Calculated properties

At the r²SCAN level, (100) cleavage with Sn replacing Cu atoms at the fracture plane in copper (Cu) (Fm-3m) (1 Sn per 4 primitive in-plane unit cells (planar density 3.92 × 10¹⁴ cm⁻²), electrically neutral cell, fracture plane between layers initially 1.79 Å apart) (remark: not checked against measurements) shows a relaxed work of separation W_sep (both surfaces combined) of 2.53 J m-2. According to r²SCAN, an In atom (bonded to 5 O; 3.26 Å from the defect) at interstitial H (charge -1; as H on metal; nearest metals Zn at 1.6 Å, In at 2.0 Å, Zn at 2.3 Å, Zn at 2.8 Å and In at 3.3 Å) in amorphous In-Zn-O with In:Zn = 1:2 (remark: not checked against measurements; a learned potential made the glass; usually not the lowest form at this charge; without the cell's charged background, about 0.2 eV higher per unit of positive charge; with the core hole its sign may differ) has an In 1s binding energy shift without final-state effects, relative to the In average in the defect-free film of 0.11 eV and an initial-state In 1s core-level binding energy shift relative to the same atom in the defect-free structure of -0.04 eV. At the r2SCAN+rVV10 level, a freestanding (100)-oriented tetragonal Hf0.5Zr0.5O2 (P42/nmc) thin film with a thickness of 8 cation layers (indexed on a 3.6 × 3.6 × 5.2 Å cell, Hf and Zr in alternate planes, in-plane lattice relaxed, with areas as cut, bare) (remark: not checked against measurements; the film left that phase as it relaxed, and what it became depends on the search) shows a mean cation–anion bond length in cation layer 1 (numbered from the surface, average of the two faces) of 2.108 Å, a mean cation–anion bond length in cation layer 2 (numbered from the surface, average of the two faces) of 2.137 Å, a mean cation–anion bond length in cation layer 3 (numbered from the surface, average of the two faces) of 2.122 Å and a mean cation–anion bond length in cation layer 4 (numbered from the surface, average of the two faces) of 2.126 Å. At the transition-state theory on r2SCAN+rVV10 level, the reaction MoF6 → MoF5* + F* at a full inhibitor layer of bis(dimethylamino)dimethylsilane (bound by SiMe2(NMe2)2 + H* → SiC4H12N* + C2H7N; 2.1 per nm²) on amorphous SiO2 with 4.1×10¹⁴ OH/cm² (1.45 nm² periodic slab, gas held at 10 Pa) (remark: not checked against measurements; one patch of a glass that a learned potential made; the slab has a lower form; with estimated vibrations) shows a log10 of the forward prefactor in s⁻¹ at 400 °C, with the adsorbed state as the initial state of 10.9 and a lg(k/s⁻¹) for the reaction starting from the adsorbed state, 400 °C of -1.2. According to PBE0-D3(BJ) on r2SCAN+rVV10 geometries, the reaction Si-CH3 + HF → Si-F + CH4 of one molecule with one Si-CH3 bond in organosilicate glass (SiCOH) with CH3/Si = 1/3 (Si30C10O55H30 model) (one representative site, d(Si–C) = 1.83 Å, attacked Si bound to 3 O + 1 C, leaving C to 3 H + 1 Si, ∠Si–C–X = 110°, 111°, 112°) (remark: barely checked against measurements; the glass is a bond-switching model; probably about 0.2 eV too low, to judge by coupled cluster on molecules) has a transition-state energy relative to the gas-phase molecule and pristine glass of 1.60 eV and a ΔE‡ relative to the molecule's lowest minimum beside the bond of 2.01 eV. At the HSE06 level, the Si-N pair (SiHf–NO) in baddeleyite-type hafnium oxide (charge 0, spin 1/2, on the O site with 4 Hf at a mean 2.20 Å, about C1 symmetry, nucleus: Si with 3 O at 1.65 to 1.71 Å and 1 N at 1.77 Å, part of the defect, 1.77 Å from the atom with the most spin) (remark: this charge is never the stable one) shows a net spin within the atom's Voronoi cell of -0.004 electrons, a l = 0 projected spin population in the atom's PAW sphere of -0.005 electrons, a p-projected spin magnetization within the atom's PAW sphere of -0.007 electrons and a d contribution to the site's PAW-sphere spin magnetisation of 0.004 electrons. At the PBEsol on HSE06 geometries level, the vacancy-Ge pair (VN–GeSi) in β-silicon nitride (P6_3/m) (charge -2, spin 1/2, on the N site with 3 Si at a mean 1.74 Å, about Cs symmetry, nucleus: N with 3 Si at 1.71 to 1.75 Å, 4.63 Å from the atom with the most spin, mean of 2 alike) shows a ¹⁴N Fermi contact hyperfine constant of 2.72 MHz, a ¹⁴N anisotropic hyperfine constant b (A∥ = a + 2b) of 0.20 MHz, a ¹⁴N nuclear quadrupole coupling constant of -1.98 MHz and a net spin within the atom's Voronoi cell of 0.006 electrons. At the rev-vdW-DF2//r2SCAN+rVV10 level, the etch step (*Si)3SiF + F2(g) → (*Si)2SiF2 + *SiF (F2 breaking the Si-Si back bond) on Si(111) with one F on each top Si atom (1.15 nm^2 surface supercell) (remark: not checked against measurements) shows a reaction energy referenced to the separated reactants of -6.41 eV. At the DD-PBE0 on HSE06 geometries level, Mg on Ti's site in tetragonal SrTiO3 (I4/mcm) (charge -1, spin 1/2, about C1 symmetry, nucleus: Mg with 6 O at 2.02 to 2.10 Å, part of the defect, 2.1 Å from the atom with the most spin) (remark: this charge is never the stable one; some of the distortion may be the host's own; the isotropic part lacks core polarization) shows a ²⁵Mg Fermi contact term a_iso of 0.64 MHz and an anisotropic ²⁵Mg hyperfine coupling constant b (A∥ = a + 2b) of -0.42 MHz. According to r²SCAN, a Ga atom (bonded to 4 O; 3.70 Å from the defect) at an O vacancy (charge +2; the missing O was bonded to 3 In and 1 Ga; nearest metals In at 2.2 Å, Ga at 2.2 Å, In at 2.4 Å, In at 2.9 Å and Zn at 3.5 Å) in amorphous InGaZnO4 (remark: not checked against measurements; a learned potential made the glass; without the cell's charged background, about 0.2 eV higher per unit of positive charge; with the core hole its sign may differ) has a Ga 1s binding energy shift without final-state effects, relative to the Ga average in the defect-free film of -0.40 eV and an initial-state Ga 1s core-level binding energy shift relative to the same atom in the defect-free structure of -0.14 eV. According to CCSD(T)//PBE0-D3(BJ), the gas-phase reaction SiCl2(C2H4) → SiCl2 + C2H4 (remark: not checked against measurements) has a BDE at 298 K of 93.2 kJ/mol. At the scalar-relativistic PBE0 level, a pair of neutral Sb and Cs atoms in vacuum (lowest-lying state found, measured from the free-atom dissociation limit) (remark: not checked against measurements) shows an interaction energy ΔE_int at 2.4 Å of 1.519 eV, an interaction energy ΔE_int at 2.6 Å of 0.543 eV, an interaction energy ΔE_int at 2.8 Å of -0.372 eV and an interaction energy ΔE_int at 3 Å of -0.833 eV. According to LAK with a full core hole on r2SCAN geometries, an O atom (neighbours In at 2.12 Å (which has 5 O), In at 2.17 Å (6 O), In at 2.20 Å (6 O), In at 2.30 Å (6 O)) in amorphous In-Ga-O with In:Ga = 1:1 (undefected host, quenched structure no. 3, broadening width 1 eV, energies corrected to reproduce the experimental peak in ZnO) (remark: not checked against measurements; a learned potential made the glass) has an O K-edge absorption intensity at the top of peak 1 of 3 (as a cross section) of 1.18 Mb, an O K-edge absorption cross section at the 2nd of 3 peaks of 0.83 Mb and an O K-edge XANES intensity at the top of peak 3 of 3 (as a cross section) of 0.68 Mb. According to RPBE//rev-vdW-DF2, the decomposition of surface-bound CH3C(C)CH to surface-bound CH3CC and CH on silicon-terminated Mo5Si3(110) (remark: not checked against measurements) has an energy change of the surface reaction, each species adsorbed on its own of -0.02 eV. According to RPBE ΔSCF on r2SCAN+rVV10 geometries, a Zn atom (in C2H5Zn; bonded to C, and to 3 Rh of the surface) of the adsorbed product of the step ZnEt2 → ZnEt* + Et* on pristine rhodium (111) substrate (coverage = 1.01/nm2) (remark: its lab check passed, but had no case like this; its calibration, in a metal, may not carry over; the product may have lower forms) has a Zn 2p3/2 core-level binding energy (CLBE, Fermi-level reference, aligned to one measured peak) of 1020.79 eV. According to B2GP-PLYP-D3(BJ)//ωB97X-D3(BJ), the gas-phase dissociative electron attachment e⁻ + AuMe(PF3) → AuMe + PF3⁻ (remark: not checked against measurements) has a minimum energy thermochemically required for the reaction at 0 K of 1.84 eV. According to LAK on r2SCAN geometries, a Zn atom (neighbours O at 1.90, 1.93, 2.06 and 2.33 Å; H at 1.99 Å; nearest metal Zn at 2.89 Å; 1.99 Å from the defect) at interstitial H (charge 0; as H on metal; nearest metals Zn at 1.7 Å, Zn at 2.0 Å, Zn at 2.5 Å, In at 2.6 Å and Zn at 3.0 Å) in amorphous indium gallium zinc oxide with an atomic ratio of In:Ga:Zn = 5:1:6 (remark: a learned potential made the glass; the structure isn't a minimum in HSE06; the isotropic part lacks core polarization; this form is never the stable one in HSE06) has a ⁶⁷Zn isotropic hyperfine parameter A_iso of -21.8 MHz, a smallest-magnitude principal component of the zinc-67 hyperfine interaction of -16.2 MHz, a ⁶⁷Zn hyperfine principal value (intermediate in magnitude) of -20.5 MHz and a largest-magnitude ⁶⁷Zn A-tensor principal component of -28.6 MHz. According to r2SCAN+rVV10, one Sr atom on suspended graphene bearing a triple-vacancy defect (adsorption site, 69-atom periodic sheet) has a Φ (atom side) of 3.06 eV. According to optB88-vdW//rev-vdW-DF2, O loss from adsorbed MoO2N to give MoON* and O* on β-Mo2N(001) with Mo/N termination (remark: this method puts whole depositions too far uphill) has an energy change of the surface reaction, each species adsorbed on its own of 0.72 eV. According to r2SCAN+rVV10, the reaction 1/2 Br2(g) → Br(surface) on initially bare Si0.5Ge0.5(100), with buckled dimers (p(2×2)), after adsorbing 8.2 Br per nm² (1.23 nm² cell) (remark: this method missed its lab check on metals; a rebuilt layer, which a real surface needn't reach; one random arrangement of the alloy) has an integral reaction energy at this coverage, averaged from zero coverage of -1.90 eV and a mean reaction energy between 6.5 nm⁻² and this coverage of -0.69 eV. According to CCSD(T)//ωB97X-D3(BJ), the gas-phase dissociative electron attachment e⁻ + SiMe(OSiH3) → SiMe⁻ + SiH3O (remark: not checked against measurements) has a minimum energy thermochemically required for the reaction at 0 K of 4.62 eV. At the CCSD(T)//ωB97X-D3(BJ) level, electron-impact ion-pair formation from gas-phase RhFCl2 giving RhFCl⁺ and Cl⁻ (remark: not checked against measurements; a ground state's spin is unsure) shows a minimum energy thermochemically required for the reaction at 0 K of 9.05 eV. According to RPBE, a Ru vacancy (VRu) in Ru2Al3 (I4/mmm) (remark: the same calculation in r2SCAN missed its lab check on diffusion in compounds; uses lower magnetic states in which it wasn't relaxed) has a defect formation energy (effective), E_f^eff, for the on-stoichiometry crystal at 300 °C of 1.87 eV. According to r2SCAN+rVV10, a surface Ru atom (bonded to 9 Ru, and to N of the adsorbate; 1.1 Å below the adsorbate-free surface's top heavy atom) beside reacted SiH2(NMe2)2 (split into C4H12N2Si (on O and Ru) and 2 × H (on Ru)) on O-precovered Ru(0001) (0.25 ML, hcp sites, 2×2) (coverage = 0.99/nm2) (remark: other products may be lower) has a shortest Ru-Ru bond distance of 2.57 Å, a largest bond length d(Ru–Ru) of 2.80 Å and a surface–adsorbate Ru–N bond length of 2.24 Å. According to harmonic transition-state theory on rev-vdW-DF2, the reaction AlH(CH3)2* → AlH(CH3)* + CH3* on Al-terminated θ-CuAl2(001) precovered with 6.8 CH3 per nm² (1.46 nm² cell) (remark: this method missed its lab check on clean surfaces' barriers; the surface itself rearranges; the layer rearranges into a higher form than its reference, and a lower one may exist; the saddle has no imaginary mode on a rigid slab) has a lg(k_fwd/s⁻¹) at 200 °C of 6.7, a lg(k_fwd/s⁻¹) at 300 °C of 7.7, a lg(k_fwd/s⁻¹) at 400 °C of 8.4 and a log10(k_rev/s⁻¹) at 300 °C, per site at unit coverages of 9.7. According to GGA-PBEsol, Ca+Hf co-substituted AlN in the zinc blende structure (cation site fractions: Ca 16.7%, Hf 16.7%) (cell and ions relaxed to zero stress, single Al32Ca8Hf8N48 SQS cell) (remark: not checked against measurements) has an energy difference from the wurtzite phase, E − E_wurtzite of 69.8 meV per formula unit. At the r2SCAN+rVV10 level, tetragonal (P42/nmc) Hf0.5Zr0.5O2 with Al on 12.5% of the cation sites and compensating vacancies on 3.12% of the O sites (clamped to the polar phase's (001) plane at -2% biaxial strain, in its own lowest orientation, one quasi-random Hf14Zr14Al4O62 cell) (remark: the tetragonal cell is distorted, and is tetragonal only on average) shows an average Bader charge per Al atom of 2.58 e, an average Bader charge per Hf atom of 2.72 e, an average Bader charge per Zr atom of 2.69 e and an average Bader charge per O atom of -1.39 e. At the ωB97M-V//ωB97X-D3(BJ) level, the gas-phase fragmentation of the rearranged SiHBrI2⁺ cation to H⁺ and neutral SiBrI2 (remark: not checked against measurements) shows a reaction energy for dissociation at 0 K of 7.74 eV. According to r2SCAN+rVV10, atomic O adsorbed on hydroxylated β-Ga2O3(010), with 5.8 terminal OH and 5.8 bridging OH per nm² (coverage 0.73 per nm², reacted: O2H (with OH from the surface, on Ga)) (remark: not checked against measurements; other products may be lower) has a reactive adsorption energy E_ads vs. gas-phase adsorbate (more negative = stronger binding) of -1.93 eV. According to LDA, anatase (TiO2)_8 containing 6 substitutional Ge at Ti positions (stress-free C2/m structure, one SQS configuration, indexed on the ideal anatase cell with a ≤ b) (remark: the same calculation in PBEsol on the r2SCAN+rVV10 structure missed its lab check) has a high-frequency dielectric constant along a of 4.54, an electronic dielectric constant ε∞ along b of 4.54 and a high-frequency relative permittivity parallel to the c axis of 4.60. According to ωB97X-D3(BJ), gaseous InI2 (name: indium diiodide) has a vibrational zero-point energy of 0.029 eV. According to TASK, an H interstitial defect near the Al2O3–GaN(0001) interface (5.1 Å from interface 2 toward the GaN bulk, N-polar GaN(000-1) in contact with Al2O3, +1 charge state bonded to 1 N, -1 charge state bonded to 3 Ga) (remark: one site in one model; one charge is only metastable; the same calculation in HSE06 missed its lab check) has a +1/0 CTL relative to the GaN VBM of 3.44 eV.